When InRh<sub>4</sub>Sc<sub>2</sub>Zn (R-3m) is calculated with GGA-PBEsol, the bulk modulus is 170 GPa. We ran SevenNet-l3i5 (machine-learned potential) on In4AlP4Sb (Imm2) (on the lattice of In4AlAs4Sb) and found that its bulk modulus is 35 GPa. When AlIrMgZr (F-43m) is calculated with WC, the bulk modulus is 149 GPa. When Cd<sub>2</sub>HgSSe<sub>2</sub> (Cm) is calculated with r²SCAN, the bulk modulus is 54 GPa. We ran SevenNet-l3i5 (machine-learned potential) on Al<sub>8</sub>Gd<sub>2</sub>Ge<sub>4</sub>HgPt (C2/m) and found that its bulk modulus is 82 GPa. When FeHf<sub>2</sub>V<sub>3</sub> (R-3m) is calculated with MACE-MPA-0 (machine-learned potential), the bulk modulus is 163 GPa. When Co<sub>3</sub>W (Pm-3n) is calculated with r²SCAN, the bulk modulus is 265 GPa. We ran GGA-PBEsol on BaS<sub>4</sub>Sr<sub>3</sub> (P4/mmm) and found that its bulk modulus is 51 GPa. When KLiTlAs (R3m) (on the lattice of KLiTlSb) is calculated with GGA-PBEsol, the bulk modulus is 10 GPa. When AsSi (R3m) is calculated with rVV10, the bulk modulus is 38 GPa. We ran r²SCAN on N<sub>4</sub>Na<sub>2</sub>TiW (I-4) and found that its bulk modulus is 75 GPa. We ran optB88-vdW on CsF<sub>6</sub>ScZn (P312) and found that its bulk modulus is 45 GPa. We ran GGA-PBEsol on InTe<sub>4</sub>Ti<sub>2</sub> (P2/m) and found that its bulk modulus is 31 GPa. When AuInNb (P6<sub>3</sub>/mmc) (using the NbAuAl cell parameters) is calculated with PET-MAD-S 1.6 (machine-learned potential), the bulk modulus is 220 GPa. We ran GGA-PBEsol on GeO<sub>8</sub>Rb<sub>2</sub>Se<sub>2</sub> (R-3m) and found that its bulk modulus is 44 GPa. We ran PET-OMAD-S (machine-learned potential) on AlAs<sub>2</sub>In<sub>2</sub>N (P-3m1) and found that its bulk modulus is 91 GPa.